Simulation summary

* the reaction SiCl4* → SiCl3* + Cl* on Si/Ti-terminated Ti5Si3(0001): harmonic transition-state theory on r²SCAN+rVV10//rev-vdW-DF2 (remark: the same calculation in rev-vdW-DF2 missed its lab check on barriers; run without spin, with rev-vdW-DF2's change with spin added; the program warned about an electronic state; the barrier may be too low, as DFT didn't follow the whole path) log10 k_fwd (s⁻¹) at 200 °C 12.1, log10 k_fwd (s⁻¹) at 300 °C 12.1, log10 k_fwd (s⁻¹) at 400 °C 12.1, log10 of the reverse rate coefficient in s⁻¹ per surface site at 300 °C, for unit coverages of the reacting species -10.1, log10 of the reaction probability per gas-surface collision at 300 °C 0.0
* SnO2 (P42/mnm) with Te on 4.17% of the Sn sites (1.1×10²¹ cm⁻³), periodic array of neutral dopants, at the undoped r2SCAN lattice, site symmetry mmm: r2SCAN (remark: not checked against measurements) average bond length around Te 2.122 angstrom, minimum nearest-neighbour distance of Te 2.107 angstrom, d_max(Te–NN) 2.130 angstrom, displacement of the Te atom from its ideal lattice site 0.00 angstrom, average nearest-neighbor distance of the replaced atom in the undoped crystal 2.064 angstrom
* gaseous MoCl5(NiPr2), name: pentachloro(diisopropylamido)molybdenum: binary-encounter-Bethe (BEB) theory on Hartree-Fock orbitals with an ωB97M-V threshold (remark: not checked against measurements; its ionization threshold is unsure; spin-contaminated) electron-impact ionization rate constant (Maxwellian EEDF, Te = 2 eV) 5e-16 m³/s, electron-impact ionization rate constant (Maxwellian EEDF, Te = 3 eV) 5e-15 m³/s, electron-impact ionization rate constant (Maxwellian EEDF, Te = 5 eV) 3.8e-14 m³/s, electron-impact ionization rate constant (Maxwellian EEDF, Te = 10 eV) 2.2e-13 m³/s
* pristine β-Si3N4(10-10), surface N atom (bonded to 3 Si; 2.0 Å below the adsorbate-free surface's top heavy atom; N-Si 1.75 to 1.77 Å; one of 2 alike) beside intact adsorbed SiMe3(NMe2), adsorbate coverage of 0.76 per nm²: r²SCAN ΔSCF on r²SCAN+rVV10 geometries (remark: its lab check passed, but had no case like this; a bond of the surface opens) BE(N 1s) relative to E_vac of the surface prior to adsorption (single-line experimental calibration) 403.23 eV, N 1s binding energy shift relative to the substrate peak -0.28 eV, N 1s XPS shift due to initial-state effects, measured from the substrate's own peak -0.08 eV, screening component of the substrate-referenced nitrogen 1s binding-energy shift -0.20 eV
* cobalt [Fm-3m], Ar–vacancy complex, ferromagnetic, equilibrium vacancy concentration, 1 bar Ar, no compound formation: r²SCAN on rescaled RPBE geometries (remark: not checked against measurements; this functional tends to overestimate metals' moments) log10 of the equilibrium concentration of dissolved Ar in atoms per host atom at 100 °C -116.2, log10 of the equilibrium concentration of dissolved Ar in atoms per host atom at 400 °C -67.1, log10 of the equilibrium concentration of dissolved Ar in atoms per host atom at 800 °C -44.3
* Ir(111) with one fcc-bound O atom per four top-layer Ir atoms (2×2 periodicity), O atom (bonded to H and C; donating an H bond to O) of intact adsorbed EtCOOH, adsorbate coverage of 0.98 per nm²: r²SCAN on r²SCAN+rVV10 geometries (remark: at best metastable, as a reacted form is lower) ground-state partial charge on O from Bader analysis -1.22 e, Bader charge of O with the core hole (hole charge included) -0.76 e, adsorbate Bader electron gain in the core-hole state (overstates charge transfer) 0.44
* silicon [Fd-3m], zinc interstitial at the 90° Shockley partial, Burgers vector 1/6⟨112⟩, line along ⟨110⟩, glide plane (111), core structure: glide set, with the single-period reconstruction, one defect per 15.4 Å of line: r2SCAN (remark: this method missed its lab check; the clean core has a lower form, which was corrected for) Eb to the dislocation (Eb > 0 attractive), EF − E_VBM = 0.08 eV 0.72 eV, Eb to the dislocation (Eb > 0 attractive), EF − E_VBM = 0.59 eV 0.99 eV
* otherwise adsorbate-free InN(10-10) surface, reaction Ga(CH3)2* → GaCH3* + CH3* (decomposition of an adsorbed fragment; the group's CH3 moves to a surface In atom that is three or more bonds from its site, and its Ga atom bonds to a surface N atom that is two bonds from its site) at two bonded surface atoms (In-H and N-Ga(CH3)2), in-plane supercell area 1.61 nm²: HSE06-D3(BJ)//r²SCAN+rVV10 (remark: not checked against measurements) reaction energy (ΔE_rxn) 0.02 eV, reaction energy for forming the product at the most favorable site found -0.61 eV